Crystal & Space group & Method & Magnetic moment [μ_B/atom] \\
\hline
TiFe2AlO6 & P4/mmm & r2SCAN+SOC & 0.77 \\